First-principles data

We ran PBEsol on ordered Sn0.5Ge0.5 (No. 186) (remark: doubtful: it includes the strain energy of another functional's geometry) and found that its ΔE relative to I-4m2 is -56.02 meV atom⁻¹.